crystal	symmetry	functional	magnetisation μ0M [T]
trigonal potassium lead vanadium bromide KPbVBr₆	P-31c	r²SCAN+U+rVV10	0.077